formula & space group & functional & volume [Å³ per atom] \\
\hline
TiSnSe$_{4}$ & Pmn2$_{1}$ & rVV10 & 25.2 \\